| Formula | Symmetry | Theory | Length of lattice vector a [Å] | Lattice parameter b [Å] | Lattice constant c [Å] |
|---|---|---|---|---|---|
| F$_{14}$Li$_3$STl$_{12}$ | No. 1 | DFT (PBEsol) | 9.114 | 9.115 | 9.144 |